Simulation summary

Compound, Symmetry, System, Functional, Remark, ²⁹Si isotropic hyperfine coupling constant [MHz], A_dip(²⁹Si) (A∥ = A_iso + 2A_dip) [MHz]
4H-SiC, P63mc, "Ag on Si's site, 4H polytype, charge 0, spin 3/2, on the hexagonal site of Si, about C3v symmetry, nucleus: Si with 4 C at 1.84 to 1.89 Å, 3.11 Å from the atom with the most spin, mean of 6 alike", HSE, the isotropic part lacks core polarization, 6.10, -0.26
diamond cubic Si, -, "complex of Se on a lattice site and N on a lattice site, charge 0, spin 1/2, about C3v symmetry, nucleus: Si with 3 Si at 2.33 to 2.35 Å and 1 Se at 2.42 Å, with the most spin, mean of 3 alike", PBEsol on HSE06 geometries, the cell is far too small for this state; sensitive to the k-mesh; the isotropic part lacks core polarization, -9.01, -4.95